Computed values

* SnHfS2Te2 (space group P3m1, #156): GGA-PBE average DOS within approximately ±0.4 eV of the Fermi level 0.301 states/eV per atom
* KMgSb (space group P4/nmm), (100) surface, 9.7 Å film: PET-OMat-S (machine-learned potential) surface formation energy 0.39 J/m2
* thallium bismuth sulfide (space group R-3m, #166), neutral sulfur antisite on the bismuth site (SBi), 28-atom supercell, referenced to the pure elements: GGA-PBE (remark: doubtful) formation energy 3.04 eV
* lanthanum tantalate(010) surface (space group Cmc2_1, #36), 7.3-Å-thick slab: GGA-PBEsol conduction band minimum below the vacuum level 3.25 eV
* BaSi (space group Cmcm), (001) surface, 8.2 Å film: GGA-PBEsol average DOS within approximately ±0.2 eV of the Fermi level 0.887 states/eV per atom
* delta1-molybdenum mononitride(11-20) surface, 4.3-Å-thick slab: GGA-PBE avg. NN distance r_NN 2.091 angstrom, slab thickness d between the centres of the outermost atoms 2.721 angstrom, minimum distance between any two atoms 2.063 angstrom
* orthorhombic molybdenum digermanide: r²SCAN average DOS within approximately ±0.4 eV of the Fermi level 0.120 states/eV per atom
* Y2Ni2Ge (space group Immm), (100) surface, 6.1 Å film: r²SCAN average DOS within approximately ±0.2 eV of the Fermi level 0.750 states/eV per atom
* palladium diarsenide(001) surface (space group Pa-3, #205), 12.2-Å-thick slab: GGA-PBEsol average DOS within approximately ±0.2 eV of the Fermi level 0.311 states/eV per atom
* ordered Ga0.5Al0.5N(11-20) surface (space group R3m, #160), 4.7-Å-thick slab: rSCAN (remark: doubtful: it includes the strain energy of another functional's geometry) surface formation energy 2.31 J/m2
* Pb3Se2Te(100) surface (space group Immm, #71), 4.5-Å-thick slab: MACE-MPA-0 (machine-learned potential) surface formation energy 0.17 J/m2
* C2Si (space group P3m1, #156): Tersoff (force field) cell volume per atom 9.2 Å^3/atom